{"formula": "Mo(110), with half a layer of O in threefold hollows (2×1)", "case": "one impact of a neutral 15 eV Ar atom, incident along the normal, aimed at a point 0.1 Å from the middle of the widest gap between the top atoms, on a line that passes 1.57 Å from Mo 0.1 Å below the top and 1.60 Å from Mo 0.1 Å below the top, slab at 0 K, depths below the host's highest atom, negative above it", "xc": "r²SCAN molecular dynamics", "remark": "one trajectory, not a mean", "kinetic energy of the substrate at t = 1.3 fs [eV]": 0.00, "kinetic energy of the substrate at t = 8.9 fs [eV]": 0.00, "kinetic energy of the substrate at t = 16.6 fs [eV]": 0.00, "kinetic energy of the substrate at t = 24.5 fs [eV]": 0.02, "kinetic energy of the substrate at t = 33.1 fs [eV]": 0.23, "kinetic energy of the substrate at t = 40 fs [eV]": 1.31}
{"formula": "Si₀.₅Ge₀.₅(100)-(2×1):Cl surface with one Cl bonded to each dimer atom", "case": "one impact of a neutral 15 eV Ar atom, 0° incidence (along the normal), aimed 0.1 Å from the top Si atom, passing an Cl 1.9 Å above the top at 0.64 Å and an Si at the top at 0.10 Å, slab temperature 0 K, depths from the uppermost host atom, positive into the slab", "xc": "r²SCAN molecular dynamics", "remark": "one trajectory, not a mean", "kinetic energy of the substrate at t = 476.3 fs [eV]": 4.05}
{"formula": "Si(100)-(2×1), with one H on each dimer atom", "case": "one impact of a neutral 50 eV Ar atom, incident at 75° from the normal, on a line that passes 1.61 Å from H 1.4 Å above the top and 0.75 Å from H 1.4 Å above the top, slab at 0 K, depths below the host's highest atom, negative above it", "xc": "r²SCAN molecular dynamics", "remark": "one trajectory, not a mean", "kinetic energy of the substrate at t = 0.8 fs [eV]": 0.00, "kinetic energy of the substrate at t = 5 fs [eV]": 0.00, "kinetic energy of the substrate at t = 9.2 fs [eV]": 0.00, "kinetic energy of the substrate at t = 13.4 fs [eV]": 0.00, "kinetic energy of the substrate at t = 17.6 fs [eV]": 0.00, "kinetic energy of the substrate at t = 21.7 fs [eV]": 0.00}
{"formula": "reconstructed bare β-Si₃N₄(0001)", "case": "one impact of a neutral 5 eV O atom, at normal incidence, aim 0.1 Å from the highest Si, passing 0.10 Å from Si 0.6 Å beneath the top and 1.66 Å from N at the top, slab at T = 0 K, depths relative to the highest host atom (positive below, negative above)", "xc": "r²SCAN molecular dynamics", "remark": "the total energy wasn't well conserved; one trajectory, not a mean", "kinetic energy of the substrate at t = 1.1 fs [eV]": 0.00, "kinetic energy of the substrate at t = 9.1 fs [eV]": 0.00, "kinetic energy of the substrate at t = 16.9 fs [eV]": 0.05, "kinetic energy of the substrate at t = 24.5 fs [eV]": 0.25, "kinetic energy of the substrate at t = 28.3 fs [eV]": 1.19, "kinetic energy of the substrate at t = 40.3 fs [eV]": 2.09}